Computed values

formula	system	method	remark	zirconium 3d5/2 core-electron binding energy shift (ΔCEBE) from the same level in the substrate [eV]
hydroxylated monoclinic ZrO2(-111), with 4.5 bridging OH per nm²	Zr atom (in C2H6NZr; bonded to N, and to 4 O of the surface) of the adsorbed product of the step O-H* + (O)2Zr(NMe2)2* → (O)3Zr(NMe2)* + HNMe2 (earlier: Zr(NMe2)4 binds at O-H and loses NMe2 as HNMe2, then the grafted group loses NMe2 as HNMe2 to another O-H), coverage 0.75 per nm²	HSE06 ΔSCF on r²SCAN+rVV10 geometries	its lab check passed, but had no case like this; the product may have lower forms; less sure for a transition metal in a compound	-1.16